Computed values

Crystal	Symmetry	Functional	avg. Bader charge (C) [e]	avg. Bader charge (H) [e]	avg. Bader charge (N) [e]	avg. Bader charge (Cl) [e]
C16H14Cl2N2	P-1, triclinic	r²SCAN+rVV10	0.13	0.05	-1.15	-0.27